Simulation summary

bare rutile TiO2(110) by r²SCAN+rVV10 (remark: a thin slab's edges, which may be those of its other face) → conduction band minimum relative to the vacuum level -5.30 eV
β-Si3N4(0001) with 6.0 F and 6.0 NH per nm² by r²SCAN+rVV10 (remark: this level lies at the slab's back; a thin slab's edges, which may be those of its other face) → conduction band minimum relative to the vacuum level -1.60 eV
AlN(0001), with NH2 on three in four of the top Al atoms and NH3 on the rest by r²SCAN+rVV10 (remark: the slab has an unscreened polarization field; this level lies at the slab's back; a thin slab's edges, which may be those of its other face) → conduction band minimum relative to the vacuum level -2.34 eV
fluorinated bixbyite In2O3(111), with 10.1 F per nm² by HSE06//r²SCAN+rVV10 (remark: one of several forms of this termination; a thin slab's edges, which may be those of its other face) → conduction band minimum relative to the vacuum level -5.89 eV